Simulation summary

| Formula | System | Functional | Remark | Lattice constant a [Å] | c [Å] |
|---|---|---|---|---|---|
| Zn/Ti co-substituted wurtzite Al₀.₇₅Sc₀.₂₅N with cation-site fractions of 8.33% Zn and 8.33% Ti | 0 GPa, Al₂₈Sc₁₂Ti₄Zn₄N₄₈ quasirandom supercell, single configuration | DFT-LDA | not checked against measurements | 3.237 | 4.930 |